Computed values

With PBEsol+D3(BJ), we obtain for Mg2Zn2CdO5 (Imm2) (remark: doubtful: it includes the strain energy of another functional's geometry) an alloy formation enthalpy from the Imm2 parent compounds Mg2Zn3O5 and Mg2Cd3O5 of 3.551 meV/atom.